Simulation summary

Calculations on the reaction O-SiPh(OMe)2* + H2O + H2O → O-SiPh(OH)(OMe)* + MeOH + H2O (co-reactant's ligand exchange; following O-H* + SiPh(OMe)3 → O-SiPh(OMe)2* + MeOH; the grafted Si is bonded to one O of the surface) on α-cristobalite SiO2(101) with 4.9 single silanols per nm² (1.63 nm² cell) with RPBE//r2SCAN+rVV10 (remark: not checked against measurements) yield an E_coads of both molecules before reaction, negative = bound of -0.62 eV, an E_rxn (separated products vs. separated reactants) of -0.19 eV, an E_rxn at the most stable site found (separated products vs. separated reactants) of -0.16 eV, a reaction energy excluding product desorption (separated reactants to adsorbed products) of -0.15 eV and an E(both gaseous products desorbed) − E(both adsorbed) of -0.04 eV.